Simulation summary

[GGA-PBEsol] isolated Ru adatom on an (0001)-oriented hcp Ru surface, in a larger cell of 150 sites, ideal cut (remark: not checked against measurements): formation energy E_f, bulk reference = 1.57 eV
[RPBE//rev-vdW-DF2] O adatom on Mo(110) (remark: the same calculation in rev-vdW-DF2 missed its lab check): energy of formation from H2O(g) and H2(g) = -1.41 eV